With r2SCAN meta-GGA, we obtain for oxygen-site nitrogen adjacent to silicon-site phosphorus (N_{O}–P_{Si}) in zircon-type ZrSiO₄ (charge 0) (remark: such values missed their lab check, which had only other elements) an initial-state Zr 3d core-level binding energy shift relative to the pristine crystal for an atom 2.5 Å from the defect center of -0.24 eV, an initial-state Zr 3d core-level binding energy shift relative to the pristine crystal for an atom 2.8 Å from the defect center of -0.36 eV, an initial-state Zr 3d core-level binding energy shift relative to the pristine crystal for an atom 3.6 Å from the defect center of 0.11 eV, an initial-state Zr 3d core-level binding energy shift relative to the pristine crystal for an atom 3.9 Å from the defect center of 0.15 eV and an initial-state Zr 3d core-level binding energy shift relative to the pristine crystal for an atom 4.0 Å from the defect center of 0.15 eV.